We ran B3LYP on trigonal Hg4SSeTe2 (space group P3m1, trigonal) (on the lattice of Cd4SSeTe2) (remark: doubtful: the k-mesh, or the interpolation on it, may be too coarse) and found that its calculated band gap is 0.41 eV. When orthorhombic GeAs2STe3 (space group Imm2, orthorhombic) (at 1 GPa) is calculated with PET-OMat-S (machine-learned potential), the volume is 27.0 Å³/atom. When rhombohedral Sn2PdAgNi4 (space group R3m, rhombohedral) is calculated with LAK (remark: doubtful: it includes the strain energy of another functional's geometry), the formation energy is 0.16 eV/atom. We ran RPBE+D3 on rock-salt RbF (space group Fm-3m) (-3% biaxial strain in the (110) plane) and found that its lowest optical phonon at the zone centre (negative if imaginary) is 133.7 cm⁻¹. We ran DFT (PBEsol) on Hf2VC3 (space group C2/m) and found that its density of states within about 0.4 eV of the Fermi level is 0.341 states/eV per atom and its energy relative to the P2/m order is -46.86 meV/atom. We ran revPBE on tetragonal ordered Ge0.5Si0.5O2 (space group I-4, tetragonal) (+0.75% biaxial strain in the (110) plane) and found that its calculated smallest direct gap is 4.571 eV. When MgZnAl4O8 (space group F-43m) is calculated with HSE06@PBE, the calculated smallest direct gap is 6.139 eV. When monoclinic ordered PbGe0.5Si2.5 (space group Cm, monoclinic) is calculated with r2SCAN+rVV10, the density of states within about 0.2 eV of the Fermi level is 0.069 states/eV per atom. We ran RPBE on trigonal MoSnSe4 (space group P-3m1, trigonal) (remark: doubtful: it includes the strain energy of another functional's geometry) and found that its formation energy is -0.16 eV/atom. We ran DFT (PBEsol) on monoclinic lithium niobate (LiNbO3) (space group P21/c, monoclinic) (remark: doubtful) and found that its hole mass (harmonic mean over directions) is 3.506 m_e. We ran PET-OMat-S (machine-learned potential) on BaBi2Pb (space group P4/mmm) and found that its lowest optical phonon at the zone centre (negative if imaginary) is -28.11 cm⁻¹. When CuCr4VS8 (space group F-43m) is calculated with DFT (PBE) (remark: not the ground state), the density is 3.890 g/cm³, the mean distance to the nearest neighbour is 2.326 Å, the lattice constant a is 9.962 Å and the mean distance from the V site to its 4 nearest neighbours is 2.303 Å. When orthorhombic GeSi2O6 (space group C222, orthorhombic) (-0.5% uniaxial strain along [001]) is calculated with r2SCAN meta-GGA, the lattice constant a is 5.129 Å, the lattice constant b is 9.049 Å, the lattice constant c is 5.630 Å, the density is 2.857 g/cm³, the mean distance to the nearest neighbour is 1.622 Å and the shortest distance from Ge to its first shell of neighbours is 1.726 Å. We ran DFT (PBEsol) on triclinic nickel tantalate (NiTa2O6) (space group P-1, triclinic) (-1% biaxial strain in the (001) plane) and found that its net magnetic moment is 0.22 μB/atom. When tetragonal AgLiTe (space group P4/nmm, tetragonal) is calculated with MACE-MPA-0 (machine-learned potential), the volume is 21.5 Å³/atom. When SnSi7 (space group Pm) (-1.5% biaxial strain in the (001) plane) is calculated with GFN1-xTB (tight binding), the energy relative to the unstrained cell is 3.982 meV/atom and the mean in-plane stress, positive in tension is -1.867 GPa. We ran DFT (PBE) on SrCo2P2 (space group I4/mmm) (-0.8% uniaxial strain along [001]) and found that its density of states within about 0.2 eV of the Fermi level is 0.678 states/eV per atom, its spin polarisation near the Fermi level is 31.50 % and its largest spin moment on one atom is 0.349 μB. When orthorhombic ordered Zr1.5Hf1.5N4 (space group Imm2, orthorhombic) is calculated with r2SCAN meta-GGA (remark: doubtful), the hole mass (harmonic mean over directions) is 0.654 m_e. We ran DFT (PBE) on ZnCdSn2O6 (space group Cm) (remark: doubtful) and found that its hole mass (harmonic mean over directions) is 2.054 m_e. We ran DFT (PBEsol) on rhombohedral GaInO3 (space group R3c, rhombohedral) (+1.5% biaxial strain in the (0001) plane) and found that its mean electron effective mass is 0.17 m_e. We ran DFT (PBE) on monoclinic ordered Ge0.75Si0.25O2 (space group P2/m, monoclinic) and found that its shortest distance from Ge to its first shell of neighbours is 1.875 Å and its longest distance from Ge to its first shell of neighbours is 1.959 Å. When trigonal EuBa2Si6 (space group P-3m1, trigonal) is calculated with DFT (PBEsol), the formation energy is -0.47 eV/atom. When orthorhombic ordered Ga0.8Al0.2As (space group Imm2, orthorhombic) (-2.25% uniaxial strain along [100], other dimensions held) is calculated with PBE+D3, the calculated band gap is 0.67 eV. As measured, Ga0.8Al0.2As (alloy, F-43m) has a band gap of 1.76 eV (film, low temperature, -400 mV bias, photocurrent onset). We ran PBE0 on tetragonal Pb2ScSbO6 (space group P4/mmm, tetragonal) (P4/mmm order with 67% unlike pairs) and found that its calculated band gap is 4.13 eV.